First-principles data

We ran GGA-PBE on β-NiAl (-1.6% (111) biaxial strain) and found that its frequency of the lowest Γ-point optical mode (negative values denote imaginary frequencies) is 287.2 cm⁻¹.

When GeSi₂O₆ (space group C2) is calculated with rigid-ion Morse (force field), the frequency of the lowest Γ-point optical mode (negative values denote imaginary frequencies) is 138.8 cm⁻¹.

When ordered In₀.₅Ga₀.₅As (space group R3m) (lattice parameters set to InGaP₂ values) is calculated with GGA-PBEsol, the frequency of the lowest Γ-point optical mode (negative values denote imaginary frequencies) is 30.81 cm⁻¹.

We ran PET-OMAD-S (machine-learned potential) on willemite-II Si₃N₄ (space group I4̄3d) and found that its frequency of the lowest Γ-point optical mode (negative values denote imaginary frequencies) is 267.4 cm⁻¹.

We ran SevenNet-0 (machine-learned potential) on Sr₂ZrRuO₆ (space group I4/m) and found that its frequency of the lowest Γ-point optical mode (negative values denote imaginary frequencies) is -65.01 cm⁻¹.

When chalcopyrite AgInS₂ (space group I4̄2d) (-3% (110) biaxial strain) is calculated with GGA-PBEsol, the frequency of the lowest Γ-point optical mode (negative values denote imaginary frequencies) is 24.93 cm⁻¹.

We ran PBE+D3(BJ) on ordered InTe₀.₅Se₀.₅ (space group R3m) and found that its frequency of the lowest Γ-point optical mode (negative values denote imaginary frequencies) is 35.10 cm⁻¹.

When HgZn₂SeTe₂ (space group P3m1) is calculated with PET-OMAD-S (machine-learned potential), the frequency of the lowest Γ-point optical mode (negative values denote imaginary frequencies) is 25.27 cm⁻¹.

We ran rVV10 on YI (space group P3̄m1) and found that its frequency of the lowest Γ-point optical mode (negative values denote imaginary frequencies) is 31.40 cm⁻¹.

When MgFeF₄ (space group Cmmm) is calculated with GGA-PBE, the frequency of the lowest Γ-point optical mode (negative values denote imaginary frequencies) is 48.11 cm⁻¹.

We ran GGA-PBEsol on LaIr3Ge2 (space group P6/mmm) and found that its frequency of the lowest Γ-point optical mode (negative values denote imaginary frequencies) is 47.88 cm⁻¹.

We ran GGA-PBE on HfN (space group P6₃/mmc) (under uniaxial strain of +2.4% in the [0001] direction) and found that its frequency of the lowest Γ-point optical mode (negative values denote imaginary frequencies) is 116.3 cm⁻¹.

We ran EDIP (force field) on R8 Si (remark: doubtful: it relaxed to a cell whose proportions differ from the given one's by over 8%) and found that its frequency of the lowest Γ-point optical mode (negative values denote imaginary frequencies) is -39.73 cm⁻¹.

We ran MACE-MPA-0 (machine-learned potential) on LiScZr₂O₆ (space group C2/m) and found that its frequency of the lowest Γ-point optical mode (negative values denote imaginary frequencies) is 25.12 cm⁻¹.

When MgCdZnO₃ (space group P3m1) (under uniaxial strain of +4.5% in the [0001] direction) is calculated with GGA-PBE, the frequency of the lowest Γ-point optical mode (negative values denote imaginary frequencies) is 62.62 cm⁻¹.

We ran PET-OMAD-S (machine-learned potential) on tetragonal CsO₂ (space group I4/mmm) (-1.2% (001) biaxial strain) and found that its frequency of the lowest Γ-point optical mode (negative values denote imaginary frequencies) is 139.7 cm⁻¹.

We ran MACE-MPA-0 (machine-learned potential) on ordered Ge₀.₁₂₅Si₀.₈₇₅C (space group P3m1) and found that its frequency of the lowest Γ-point optical mode (negative values denote imaginary frequencies) is 88.62 cm⁻¹.

When CsRbNiF₆ (space group F4̄3m) is calculated with MACE-MPA-0 (machine-learned potential), the frequency of the lowest Γ-point optical mode (negative values denote imaginary frequencies) is 64.92 cm⁻¹.

We ran GGA-PBEsol on Li₂TaNbO₆ (space group R3̄) and found that its frequency of the lowest Γ-point optical mode (negative values denote imaginary frequencies) is -93.04 cm⁻¹.

When wurtzite InP (space group P6₃mc) is calculated with GFN1-xTB (tight binding), the frequency of the lowest Γ-point optical mode (negative values denote imaginary frequencies) is 46.36 cm⁻¹.

We ran r2SCAN+rVV10 on Bi2Pd (space group I4/mmm) (+2.4% biaxial strain in the (001) plane) and found that its frequency of the lowest Γ-point optical mode (negative values denote imaginary frequencies) is 36.88 cm⁻¹.

When TiSiC₂ (space group R3m) is calculated with GGA-PBEsol, the frequency of the lowest Γ-point optical mode (negative values denote imaginary frequencies) is 164.8 cm⁻¹, the one-third of the trace of the high-frequency dielectric tensor is 13.29 and the long-wavelength refractive index n∞ averaged over polarisation directions is 3.645.

When cubic CsPbBr₃ (space group Pm3̄m) (under uniaxial strain of +2% in the [110] direction) is calculated with CHGNet 0.3.0 (machine-learned potential), the frequency of the lowest Γ-point optical mode (negative values denote imaginary frequencies) is -27.84 cm⁻¹.

We ran DFT-LDA on TaC (space group P6̄m2) (lattice parameters set to MoC values) and found that its frequency of the lowest Γ-point optical mode (negative values denote imaginary frequencies) is 607.1 cm⁻¹.

When ordered CsCl₀.₅Br₀.₅ (space group P4/mmm) (+1.2% (001) biaxial strain) is calculated with DFT-LDA, the frequency of the lowest Γ-point optical mode (negative values denote imaginary frequencies) is 42.52 cm⁻¹.

We ran GGA-PBE on Sr₆CN₂Se (space group P4/mmm) and found that its frequency of the lowest Γ-point optical mode (negative values denote imaginary frequencies) is -159.8 cm⁻¹.

When KI (space group P6₃/mmc) (pressurized to 2 GPa) is calculated with PBE+D3(BJ), the frequency of the lowest Γ-point optical mode (negative values denote imaginary frequencies) is 64.20 cm⁻¹.

We ran GGA-PBEsol on In2Te5 (space group I4/m) (+2.25% uniaxial strain along [001]) and found that its frequency of the lowest Γ-point optical mode (negative values denote imaginary frequencies) is 39.12 cm⁻¹.

When PbSnSSe (space group R3m) is calculated with GGA-PBE, the frequency of the lowest Γ-point optical mode (negative values denote imaginary frequencies) is 29.64 cm⁻¹.

We ran SevenNet-0 (machine-learned potential) on FeAsI (space group Pmn21) and found that its frequency of the lowest Γ-point optical mode (negative values denote imaginary frequencies) is 86.04 cm⁻¹.

When HgZn₂In (space group F4̄3m) is calculated with PET-OMat-S (machine-learned potential), the frequency of the lowest Γ-point optical mode (negative values denote imaginary frequencies) is 56.03 cm⁻¹.

We ran GFN1-xTB (tight binding) on InN (-3% biaxial strain in (101̄0), no Poisson relaxation) and found that its frequency of the lowest Γ-point optical mode (negative values denote imaginary frequencies) is 64.03 cm⁻¹.